DFT results

MACE-MPA-0 (machine-learned potential) gives hexagonal InCuSc$_2$O$_4$ (space group P$\bar{6}$m2, #187) a formation energy of -2.56 eV per atom.

GGA-PBEsol predicts that Ti4CuTe8 (space group F-43m) (remark: without LO-TO splitting) has a highest zone-center phonon of 261 cm⁻¹.

HSE gives Mn3IrRhTe8 (space group Cm) (at 4 GPa) (remark: doubtful: it relaxed to a cell whose proportions differ from the given one's by over 8%) a density of states within about 0.4 eV of the Fermi level of 0.278 states/eV per atom, a spin polarisation near the Fermi level of 60.18 % and a largest spin moment on one atom of 4.500 μB.

r²SCAN gives Cu2GaTiS4 (space group I-4) a formation energy of -0.85 eV per atom.

GGA-PBEsol gives monoclinic Ba$_2$YInAg$_2$S$_2$Se$_4$ (space group C2/m, #12) (+1.5% uniaxial strain along [100], other dimensions held) an electron effective mass of 0.18 electron masses.

HSE06+D3 predicts that cubic Ne (space group Fm$\bar{3}$m, #225) (at 4 GPa) has an electron effective mass of 0.71 electron masses. As measured, Ne (solid, Fm-3m) at ambient pressure has an electron mass of 0.5 m_e (from Wannier series of methyl iodide impurity, impurity absorption spectra).

BEEF-vdW gives rhombohedral CoNi$_3$Si$_4$ (space group R3, #146) (+2% biaxial strain in the (11-20) plane) a density of states within about 0.2 eV of the Fermi level of 0.307 states/eV per atom.

EV93 gives Ge2Se3 (space group R-3) a density of states within about 0.2 eV of the Fermi level of 0.597 states/eV per atom.